With LAK on r2SCAN geometries, we obtain for an O atom (neighbours Ga at 1.84 Å (which has 5 O), Zn at 2.01 Å (4 O), In at 2.13 Å (6 O), In at 2.30 Å (5 O); 3.32 Å from the defect) at an O vacancy holding one H (charge -1; as H on metal; the missing O was bonded to 2 In and 1 Ga; nearest metals Ga at 1.7 Å, In at 1.8 Å, In at 2.2 Å, Ga at 3.3 Å and Zn at 3.5 Å) in non-crystalline InGaZnO4 formed by cooling at 3 kelvin per picosecond (remark: such values missed their lab check; a learned potential made the glass; it may ionize in a larger cell; metals trap two of the electrons, and in HSE06 such forms are almost never as stable as charge +1) a ¹⁷O QCC (C_Q) of -2.86 MHz and an EFG asymmetry parameter η of 0.34.